Simulation summary

CH3-terminated amorphous SiO2 (4.1 Si-CH3 nm⁻²), Hf atom (in a molecule with no bond to the surface; bonded to 4 N) of intact adsorbed Hf(NEtMe)4, coverage 0.69 per nm² by HSE06 ΔSCF on r2SCAN+rVV10 geometries (remark: not checked against measurements; one small patch, and a learned potential made the glass; less sure for a transition metal in a compound) -> Hf 4f7/2 binding energy shift relative to Hf bonded to 4 N in gas-phase Hf(NEtMe)4 -0.64 eV